With RPBE, we obtain for one adsorbed Pd atom on an Cu(111) substrate (remark: the same calculation in r2SCAN+rVV10 missed its lab check on barriers) a hopping diffusion barrier in the easiest direction of 0.039 eV.
With GGA-PBEsol, we obtain for a single Cu adatom on the Ru(0001) surface alloy with 25 at.% Pb in the outermost layer (remark: not checked against measurements; the added element's arrangement is assumed) a hopping diffusion barrier in the easiest direction of 0.639 eV and a barrier for exchange with a surface atom of 1.164 eV.
With GGA-PBEsol, we obtain for a single Nb adatom on two layers of pseudomorphic Nb on W(110) (remark: not checked against measurements; functionals disagree on its spin; the added element's arrangement is assumed) a hopping diffusion barrier in the easiest direction of 0.157 eV.